{"formula": "intermetallic Ca4Zn3In(100)", "sg": "I4/mmm, #139", "case": "10.4 Å thick", "xc": "N12", "theoretical bandgap energy [eV]": 0.00}
{"formula": "intermetallic PtAu(10-10)", "sg": "P63/mmc, #194", "case": "12.1 Å thick", "xc": "HISS", "theoretical bandgap energy [eV]": 0.00, "lab value": "bulk Au0.5Pt0.5 (alloy): band gap 0 eV (metallic, no gap)"}
{"formula": "CaPS3", "sg": "R-3, #148", "case": "neutral interstitial Ca, supercell size: 40 atoms, reference: pure elements", "xc": "TM", "remark": "doubtful: it includes the strain energy of another functional's geometry", "formation energy [eV]": -0.67}
{"formula": "KPF6(11-20)", "sg": "R-3, #148", "case": "3.7 Å thick", "xc": "r²SCAN", "theoretical bandgap energy [eV]": 8.42}
{"formula": "hexagonal Mg3BN3", "case": "Sb incorporated on the B sublattice, 1 out of 6", "xc": "MS-PBEl", "theoretical max. energy gap near EF [eV]": 1.096, "theoretical energy gap between occupied and unoccupied states [eV]": 1.096}
{"formula": "hafnium zirconium iron arsenide Hf5ZrFeAs2", "sg": "Amm2, #38", "xc": "PBEsol", "near-Fermi-level density of states (DOS, window half-width ≈ 0.4 eV) [states/eV per atom]": 0.795, "modulus of rigidity (Hill average) [GPa]": 79.86, "VRH Young's modulus [GPa]": 202.4, "highest Gamma-point phonon wavenumber of the calculated cell [cm^-1]": 226.7, "energy of mixing ΔE_mix (reference states: Zr6FeAs2 and Hf6FeAs2, both in space group P-62m) [meV/atom]": 12.84, "polycrystalline Poisson's ratio ν (Hill average)": 0.268}
{"formula": "HfTi3C2As2", "sg": "P3m1, #156", "xc": "PET-MAD-S 1.6 (machine-learned potential)", "modulus of rigidity (Hill average) [GPa]": 125.5, "VRH Young's modulus [GPa]": 298.0, "C11 [GPa]": 289.2, "C12 [GPa]": 74.83, "C13 [GPa]": 93.31, "C33 [GPa]": 333.0}
{"formula": "intermetallic Pb7Ga2", "sg": "P-31m, #162", "xc": "HSE06", "remark": "doubtful: it includes the strain energy of another functional's geometry", "E_form [eV per atom]": 0.06}
{"formula": "MnBiSe2Br(010)", "sg": "Pnma, #62", "case": "8.0 Å thick", "xc": "HSE06", "remark": "not the ground state", "theoretical bandgap energy [eV]": 2.23}
{"formula": "intermetallic CaMgAuIn(010)", "sg": "Cmc21, #36", "case": "15.6 Å thick", "xc": "MGGAC", "work function [eV]": 2.89}
{"formula": "AlB2SbAs2", "sg": "Cm, #8", "xc": "HSE06", "remark": "doubtful: it relaxed to a cell whose proportions differ from the given one's by over 8%", "theoretical bandgap energy [eV]": 0.00}
{"formula": "MgCuP", "sg": "P63/mmc", "case": "Ga substituting for Mg, 25% Ga", "xc": "r²SCAN", "a [Å]": 3.883, "unit-cell edge length c [Å]": 7.300, "average distance from the dopant site to its 12 nearest neighbors [Å]": 2.985, "ΔV/V (per-atom volumes) [%]": 2.702}
{"formula": "Y4SbBi3", "sg": "P2/c", "case": "neutral Y vacancy (next to 4 Bi and 2 Sb), 32-atom cell", "xc": "LDA", "near-Fermi-level density of states (DOS, window half-width ≈ 0.4 eV) [states/eV per atom]": 0.340}
{"formula": "HfSn7B4N4", "sg": "Cm, #8", "xc": "AM05", "theoretical bandgap energy [eV]": 0.00}
{"formula": "intermetallic Ag4Zn2Ga5(100)", "sg": "C2/m, #12", "case": "9.5 Å thick", "xc": "LDA", "near-Fermi-level density of states (DOS, window half-width ≈ 0.2 eV) [states/eV per atom]": 0.312}
{"formula": "intermetallic Ag2In3", "sg": "C2/m, #12", "xc": "SevenNet-l3i5 (machine-learned potential)", "remark": "doubtful: it relaxed to a cell whose proportions differ from the given one's by over 8%", "volume per atom [Å^3/atom]": 22.8}